Computed values

[rev-vdW-DF2] adsorbed MoO(OH)Br2 on Si-terminated Mo5Si3(110) (remark: some starts fell apart, so it may be short-lived): maximum Mo–O bond distance in the adsorbate = 2.29 angstrom, adsorbate O–H bond length = 0.98 angstrom